BaCu4P2 (C2/m), (110) surface, 11.4 Å film; r2SCAN+SOC; E_vac − E_F 4.44 eV
LaTlSSe (R3m); r2SCAN+SOC; reciprocal of the direction-averaged inverse hole effective mass 0.409 m0